Simulation summary

r2SCAN predicts that Ba2 I2 S1 Se1 (C2) has an average volume per atom of 38.6 Å³ per atom.